Simulation summary

Co₃N in #182, B(N) center, 1 out of 6 / HSE06 hybrid DFT (remark: doubtful: it includes the strain energy of another functional's geometry) / substitution energy: -2.11 eV
γ-Nb₄N₃, Mg(Nb) center (4-fold site), 1 out of 20 / r2SCAN+SOC (remark: doubtful: it includes the strain energy of another functional's geometry) / substitution energy: 1.04 eV
Zr4WZn3 in P4/mmm, Ni substituting for Zn (next to 1 W, 5 Zn and 8 Zr), 1 in 12 / SevenNet-l3i5 (machine-learned potential) (remark: doubtful: it relaxed to a cell whose proportions differ from the given one's by over 8%) / substitution energy: 0.02 eV
In7P3As3Sb in Imm2, Se substituting for P (site 2 of 3), 1 in 6 / DFT (PBEsol) / substitution energy: 0.01 eV
CaYSc2Se4 in P2/m, Sr substituting for Ca, 1 in 4 / r2SCAN meta-GGA / substitution energy: 0.17 eV
KScIn₂Br₆ in #146, Pb(In) center (site 2 of 2), 1 out of 6 / r2SCAN meta-GGA / substitution energy: 1.20 eV
Y4C5 in Pbam, Si substituting for C (site 3 of 3), 1 in 20 / SOGGA (remark: doubtful: it includes the strain energy of another functional's geometry) / substitution energy: 1.67 eV
VPd₂Cu in #69, Nb(V) center, 1 out of 8 / DFT (PBEsol) / substitution energy: -0.36 eV